First-principles data

Compound	Symmetry	System	Theory	Remark	Energy relative to the unstrained structure [meV atom⁻¹]
Pb5CdSe3Te3	P3m1	-4.5% biaxial strain in the (11-20) plane, other dimensions held	PBEsol	doubtful: two programs disagree under PBEsol	50.66